Calculated properties

r2SCAN-D4//ωB97X-D3(BJ) predicts that the gas-phase dissociative electron attachment e⁻ + SbCl2(OSiMe3) → SbCl2 + OSiMe3⁻ (remark: not checked against measurements) has a thermochemical threshold energy at 0 K of 0.91 eV.
r2SCAN+rVV10 gives a single Co adatom on the Al_0.75Zr_0.25 top layer of Al(111) (remark: the adatom is metastable, as it's lower once it enters or rearranges the surface; functionals disagree on its spin; the added element's arrangement is assumed) a distance to the nearest Al atom (at its lowest site) of 2.35 Å, a height above the clean surface's outermost atom (at its lowest site) of 1.40 Å and a magnitude of its Hirshfeld spin moment (at its lowest site) of 1.91 μB.
RPBE//rev-vdW-DF2 gives the elementary step CH₃OH* → CH₃O* + H* on O-covered Ru(0001) with 11.8 preadsorbed O atoms per nm² (1.02 nm² of surface per periodic cell) (remark: not checked against measurements) a reaction energy (each species adsorbed separately) of 0.64 eV.
r2SCAN ΔSCF on r2SCAN+rVV10 geometries predicts that a surface Al atom (bonded to 3 O, and to Cl of the adsorbate; 1.7 Å below the adsorbate-free surface's top heavy atom) beside reacted SiMe3Cl (split into C3H9Si (on O) and Cl (on Al)) on hydroxylated α-Al2O3(0001), with 5.1 terminal OH and 5.1 bridging OH per nm² (coverage 0.73 per nm²) (remark: its lab check passed, but had no case like this; its calibration, in a metal, may not carry over; other products may be lower) has a core-level Al 2p3/2 binding energy (from the vacuum level of the adsorbate-free surface, calibrated to one measured line) of 80.10 eV.
HSE06 on r2SCAN geometries predicts that a recoiling Sb atom in Sb₂Te₃ (tetradymite structure, PKA bonded to 6 Te, 140-atom supercell at 0 K, r2SCAN+rVV10 lattice, recoil along [-1 0.39 0.61 0.14], 19° from the nearest bond direction, impact parameter 1.0 Å with the Te atom 2.8 Å ahead, single trajectory at 20.6 eV recoil energy) (remark: not checked against measurements) has an energy stored in the relaxed damage of 1.02 eV.
BEEF-vdW on rev-vdW-DF2 geometries predicts that an ordered monolayer of the carboxylic acid C7H5F9O2 (R-COOH → RCOO* + ½ H2, R = 1H,1H,2H,2H-perfluorohexyl) on bare Cu(100) surface (surface density 2.25 molecules per nm², 1 in each cell) (remark: this kind of calculation missed its lab check; such changes were mostly too negative) has a change in work function on coating of 0.11 eV.
CCSD(T)//ωB97X-D3(BJ) gives the gas-phase dissociative electron attachment e⁻ + AsCl2(OiPr) → AsCl(OiPr) + Cl⁻ (remark: not checked against measurements) a thermochemical threshold energy at 0 K of -0.13 eV.
r2SCAN+rVV10 predicts that the ligand transfer Cl* + H(Me2amd) → Me2amd* + HCl (Me2amd = N,N'-dimethylacetamidinate), which hands Me2amd to a top Ga atom (originally bonded to 3 N and 2 Cl) on GaN(0001), with three Cl for every four top Ga atoms (1.05 nm² cell) (remark: the polar slab has an unscreened field) has a zero-point correction to the adsorption energy before reaction of 0 eV and a zero-point correction to the reaction energy (from the separated reactants to the separated products) of -0.13 eV.
r2SCAN meta-GGA predicts that interstitial hydrogen in amorphous indium silicon oxide (In:Si = 14:1) (152-atom cell, configuration 1, Fermi energy at the conduction band edge, ½H₂ reference) (remark: a learned potential made the glass; the activation energy is too high, to judge by measurements on In-Ga-Zn oxides) has a lowest formation energy plus long-range migration barrier (charge +1) of -0.29 eV.
rev-vdW-DF2 gives an ordered monolayer of the phosphonic acid C6H6F9O3P (R-PO(OH)2 → RPO3H* + ½ H2, R = 1H,1H,2H,2H-perfluorohexyl) on bare Rh(111) surface (surface density 3.22 molecules per nm², 2 in each cell) (remark: not checked against measurements) a reaction energy per molecule (from the uncoated surface and the gas, negative if favourable) of -1.79 eV, a reaction energy per area (from the uncoated surface and the gas, negative if favourable) of -5.7 eV/nm² and a work function of the uncoated surface of 5.46 eV.
DD-PBE0 on HSE06 geometries predicts that a complex of Ga on a lattice site and interstitial Cr (Ga_{Si}–Crᵢ) in diamond cubic Si (space group #227) (charge +1, spin 2, about Cs symmetry, nucleus: Si with 4 Si at 2.33 to 2.36 Å, 4.88 Å from the atom with the most spin) (remark: the isotropic part lacks core polarization) has an isotropic ²⁹Si hyperfine coupling a of -7.00 MHz and an axial ²⁹Si hyperfine coupling b (A∥ = a + 2b) of -0.83 MHz.
r2SCAN on HSE06 geometries predicts that a complex of Hf on the Zr site and Ti on the Zr site (HfZr–TiZr) in m-ZrO₂ (charge -2, spin 1, about C1 symmetry, nucleus: Zr with 7 O at 1.98 to 2.32 Å, 3.93 Å from the atom with the most spin) has a net spin on the atom (in its Voronoi cell) of 0.025 electrons.